monoclinic Sr2ScAgTe4 (P2/m, #10) | r²SCAN | elastic Debye temperature θ_D: 203.8 K
monoclinic HfTi5Rh8In2 (P2/m, #10) | PET-OMAD-S (machine-learned potential) | elastic Debye temperature θ_D: 328.1 K
Ca3Cd4 (Immm) | r²SCAN | elastic Debye temperature θ_D: 200.6 K
Zr3FeCo2Ga3 (P-62m) | MACE-MPA-0 (machine-learned potential) | elastic Debye temperature θ_D: 348.8 K